Within r2SCAN, Nb on Hf's site next to a vacancy of O in monoclinic HfO2 (P21/c) (on the O site with 3 Hf neighbours at a mean 2.08 Å, net spin 1 μB at charge +2 and 0 μB at charge +1) (remark: the host also self-traps holes; such barriers missed their lab check, and real ones can be far lower) is found to have a classical capture barrier from the configuration-coordinate curves (hole capture at charge +1) of 0.92 eV and a Marcus capture barrier (hole capture at charge +1) of 0.94 eV.